crystal  symmetry  system  theory  remark  result
ScTi2B2O2  R-3m  -  r²SCAN+rVV10  -  volume 9.6 Å³ per atom
rhombohedral CsSbF₆  R3̄  gap: HSE06, wavelength: 589, thickness: 500  DFT-r2SCAN  -  calculated Kane energy of the transition across the least direct gap 0.00 eV
tetragonal MoI₄F₂  I4/mmm  -  DFT-r2SCAN  -  least plasma energy over polarisations 0.37 eV; share of sunlight that a flat surface absorbs 69 %; plasmonic quality −ε1/ε2 at 633 nm 0.00; reflectance at 633 nm 26 %; transmittance of daylight through a film 10 nm thick 65 %
hexagonal Ca₂Ge  P6₃/mmc  -  r²SCAN+rVV10  only rough, in a semimetal  ratio of the second-greatest to the greatest of the three principal plasma energies 0.85
orthorhombic SrPtAl₂  Cmcm  -  DFT-r2SCAN  -  logarithmic mean energy of the phonons that couple in r2SCAN 16.6 meV; London penetration depth without defects in r2SCAN 54 nm; coherence length without defects in r2SCAN 3676 nm; product of λ and the phonons' mean square energy 177 meV²
pyrite-type SiP₂  Pa3̄  -  DFT-PBEsol  -  product of λ and the phonons' mean square energy 241 meV²; logarithmic mean energy of the phonons that couple 30.9 meV
KTa3S6  P-62m  -  vdW-DF-cx  -  volume 23.3 Å³ per atom
tetragonal KCo₂P₂  I4/mmm  -  DFT-r2SCAN  -  volume 17.5 Å³ per atom
cubic NbRu₂Zn  Fm3̄m  -  isotropic Eliashberg theory in PBEsol  -  superconducting temperature by isotropic Eliashberg theory 1.0 K
rhombohedral Lu₂RuS  R3̄m  -  DFT-r2SCAN  -  volume 20.1 Å³ per atom
tetragonal HoCuAsF  P4/nmm  -  DFT-r2SCAN  4f moments left out  net magnetic moment 0.00 μB per atom
orthorhombic RbCaICl₂  Cmcm  -  r²SCAN+rVV10  -  volume 32.7 Å³ per atom